{"formula": "Li₂S₄SbSc", "sg": "P2/m, #10", "xc": "GGA-PBEsol", "hole eff. mass (directional harmonic avg.) [m0]": 0.283, "VRH shear modulus G [GPa]": 34.29, "Young's modulus (Voigt–Reuss–Hill average) [GPa]": 84.92, "maximum phonon frequency at Γ (simulation cell) [cm-1]": 327.1, "Voigt-Reuss-Hill Poisson ratio ν_VRH": 0.238, "longitudinal wave speed cL in a polycrystal [km s⁻¹]": 5.380}
{"formula": "Mo3Ru5", "sg": "P-6m2", "case": "(11-20) surface, 5.5 Å film", "xc": "HSE", "computed E_gap [eV]": 0.00}
{"formula": "D022 VPd3", "sg": "I4/mmm", "xc": "r²SCAN+D3(BJ)-ATM", "DOS near EF (about ±0.4 eV) [states/eV per atom]": 0.880, "near-EF spin polarization [%]": 36.72, "maximum spin magnetic moment on a single atom [μ_B]": 1.368}
{"formula": "GaMn₄Ta", "sg": "F4̄3m, #216", "case": "neutral gallium vacancy, 24-atom supercell", "xc": "PBEsol+DMFT", "largest screened d-shell local moment in the paramagnetic phase [μ_B]": 0.902, "largest instantaneous d-electron local moment [μ_B]": 2.182}
{"formula": "CoLa", "sg": "P2₁/m, #11", "xc": "GGA-PBEsol", "remark": "doubtful: it relaxed to a cell whose proportions differ from the given one's by over 8%", "computed E_gap [eV]": 0.00}
{"formula": "CuPt₂Si₂Sr", "sg": "P3̄m1, #164", "case": "arsenic substituting for silicon, site fraction 1/8", "xc": "r²SCAN", "substitution energy [eV]": 0.41}
{"formula": "AlGa₄Ir", "sg": "I4/mcm, #140", "xc": "rev-vdW-DF2", "remark": "doubtful: it includes the strain energy of another functional's geometry", "heat of formation [eV per atom]": -0.28}
{"formula": "lanthanum tribromide", "case": "(0001)-oriented film, thickness t ≈ 11 Å", "xc": "GGA-PBEsol", "unit-cell parameter a [Å]": 7.925, "average nearest-neighbor distance ⟨dNN⟩ [Å]": 2.984, "height difference Δz between the highest and lowest atoms [Å]": 9.338}
{"formula": "Co₃Pd", "sg": "I4/mmm, #139", "case": "(1 0 0) surface, 5.4 Å thick layer", "xc": "r²SCAN", "net spin moment [μ_B/atom]": 1.57}
{"formula": "Cl₂Lu₂Pb", "sg": "R3̄m, #166", "xc": "TM", "computed E_gap [eV]": 0.00}
{"formula": "LaYFe2CGe2", "sg": "Cm", "case": "neutral Ge vacancy (site 1 of 2), 28-atom cell, from the pure elements", "xc": "GGA-PBEsol", "defect formation enthalpy ΔHf [eV]": 3.64}
{"formula": "Ag₂CdSSe₃Si", "sg": "Cm, #8", "case": "(0 1 0) surface, 4.1 Å thick layer", "xc": "PET-OMat-S (machine-learned potential)", "surface energy per unit area [J m⁻²]": 0.26}
{"formula": "CaCu₃Mg₃", "sg": "P6₃/m, #176", "case": "(0001) surface, 4.2 Å thick layer", "xc": "SG4", "remark": "doubtful: it includes the strain energy of another functional's geometry", "surface energy per unit area [J m⁻²]": 0.95}
{"formula": "C₅SiTa₄Zr₂", "sg": "Pm, #6", "case": "manganese substituting for tantalum (6-fold site), site fraction 1/8", "xc": "SevenNet-l3i5 (machine-learned potential)", "substitution energy [eV]": 2.73}
{"formula": "Ga₃InN₂Sb₂", "sg": "R3m, #160", "case": "(112̄0) surface, 9.5 Å thick layer", "xc": "HSE", "computed minimum direct band gap [eV]": 0.294}
{"formula": "Ba₂LaO₆Ta", "sg": "C2/m, #12", "case": "cesium substituting for barium, site fraction 1/8", "xc": "HISS", "computed widest DOS gap near the Fermi level EF [eV]": 5.282, "computed energy gap between occupied and unoccupied states [eV]": 0.000, "M_tot per cell [μ_B]": 1, "maximum spin magnetic moment on a single atom [μ_B]": 0.229}
{"formula": "δ′-niobium(III) nitride", "sg": "P6₃/mmc, #194", "xc": "SOGGA", "DOS near EF (about ±0.4 eV) [states/eV per atom]": 0.218}
{"formula": "scandium orthoniobate", "sg": "Cmcm, #63", "xc": "GGA-PBEsol", "hole eff. mass (directional harmonic avg.) [m0]": 1.778, "median optical transition energy E_med [eV]": 7.389}
{"formula": "CdNaTe₂Tl", "sg": "C2/m, #12", "case": "neutral lithium at an interstitial site, 30 atoms per supercell, pure elements as reference", "xc": "GGA-PBEsol", "remark": "doubtful", "defect formation enthalpy ΔHf [eV]": -0.34}
{"formula": "MgO₃Zn₂", "sg": "C222₁, #20", "case": "(1 1 0) surface, 12.9 Å thick layer", "xc": "DFT-LDA", "remark": "doubtful: it includes the strain energy of another functional's geometry", "surface energy per unit area [J m⁻²]": 2.12}
{"formula": "AlCoIrTa", "sg": "P4mm, #99", "case": "hafnium substituting for tantalum, site fraction 1/8", "xc": "r²SCAN", "unit-cell parameter a [Å]": 2.867, "c [Å]": 6.682, "mean distance between the dopant and its 12 nearest neighbours [Å]": 2.809, "ΔV/V (per-atom volumes) [%]": 0.689}
{"formula": "Fe5Al8", "sg": "I-43m", "case": "Pd substituting for Fe (12-fold site), 1 in 10", "xc": "rMS-RPBEl", "remark": "doubtful: it includes the strain energy of another functional's geometry", "substitution energy [eV]": -0.73}
{"formula": "Rh₄Sr₃Zn₂", "case": "(001)-oriented film, ~8 Å thick, indexed on the ordered crystal's axes, outermost Rh replaced by Pt", "xc": "MS0", "remark": "doubtful", "DOS near EF (about ±0.2 eV) [states/eV per atom]": 0.652}
{"formula": "Ti2Pt", "sg": "I4/mmm", "xc": "MS-PBEl", "remark": "doubtful: it includes the strain energy of another functional's geometry", "heat of formation [eV per atom]": -0.77}